Calculated properties

SiC₇ (space group P-43m, no. 215), -1% biaxial strain in the (001) plane by PBE → static dielectric constant 7
ZnSiN2 (space group P3m1) by PBE (remark: doubtful) → static dielectric constant 11
MgCdSe2 (space group R3m) by PBE (remark: doubtful) → static dielectric constant 9
half-Heusler HfPtGe by PBE (remark: doubtful) → static dielectric constant 21
YLuSe₂F₂ (space group R-3m, no. 166), +0.8% biaxial strain in the (0001) plane by PBE → static dielectric constant 18
Mg₆S₂Se₃Te (space group P3m1, no. 156) by PBEsol → static dielectric constant 7
ordered Ge₀.₇₅Si₀.₂₅O₂ (space group Cmmm, no. 65), +3% biaxial strain in the (001) plane, other dimensions held by PBEsol → static dielectric constant 18
calcite calcium carbonate (space group R-3c, no. 167) by PBE → static dielectric constant 8; vs measured: static permittivity 8.67 (calcite)
ordered Hf₀.₅Zr₀.₅S₂ (space group P-3m1, no. 164) by PBE+D3(BJ) → static dielectric constant 34
smithsonite (ZnCO3) (space group R-3c), +0.8% biaxial strain in the (0001) plane by r²SCAN → static dielectric constant 10; vs measured: unstrained ZnCO3 (smithsonite, R-3c): static permittivity 9.5
ordered WS₁.₅Se₀.₅ (space group P3m1, no. 156), +2.4% biaxial strain in the (0001) plane by PBE+D3(BJ) (remark: doubtful) → static dielectric constant 12
4H-silicon carbide, +3% uniaxial strain along [0001], other dimensions held by PBE → static dielectric constant 11; vs measured: unstrained SiC (4H, P63mc): static permittivity 10.2
copper indium oxide (space group P6₃/mmc, no. 194), on the lattice of CuGaO2 by PBEsol → static dielectric constant 9
CdCl2-type cadmium bromide by PBE+D3(BJ) → static dielectric constant 8; vs measured: static permittivity 8.6 (C19, low frequency)
Mg3S2Se (space group P-3m1), -1% biaxial strain in the (11-20) plane by LDA → static dielectric constant 14
InF3 (space group Pm-3m), on the lattice of ScF3 by PBE (remark: doubtful) → static dielectric constant 8
Na₂ZnSe₂ (space group Ibam, no. 72) by PBEsol → static dielectric constant 12
CsRbO (space group F-43m, no. 216) by PBEsol → static dielectric constant 13
LuAgZnP₂ (space group P3m1, no. 156) by PBEsol (remark: doubtful) → static dielectric constant 31
Sc₂GeSiO₇ (space group Cm, no. 8), at 4 GPa by PBE → static dielectric constant 12
ordered AlSe₀.₅S₀.₅ (space group Pmn2₁, no. 31), +1% uniaxial strain along [001] by PBE → static dielectric constant 9
lanthanum yttrium oxide (space group P3m1, no. 156) by PBE → static dielectric constant 24; vs measured: LaYO3 (Pnma): static permittivity 29 (film, La2O3 and Y2O3 combined 1:1)
CdZn₂S₂Se (space group I-4m2, no. 119), +1% uniaxial strain along [100] by PBEsol (remark: doubtful) → static dielectric constant 10
Ba₂CuO₂Cl (space group R-3m, no. 166) by PBEsol → static dielectric constant 9